Computed values

compound & symmetry & method & r2SCAN gap with the coupling [eV] \\
\hline
BaCa2P2 & P-3m1 & r²SCAN with spin–orbit coupling & 1.80 \\